formula & symmetry & system & method & remark & specific surface energy [J m⁻²] \\
\hline
(101)-oriented Li$_{2}$BiS$_{3}$ surface & P-1, No. 2 & - & r²SCAN & - & 0.32 \\
CoZn3 & P63/mmc & (0001) surface & r²SCAN & - & 1.09 \\
(213)-oriented Mg$_{3}$MoN$_{4}$ surface & I-42m, No. 121 & - & r²SCAN & may be polar & 2.06 \\
(110)-oriented wolframite nickel(II) tungstate surface & - & - & r2SCAN+U & - & 1.00 \\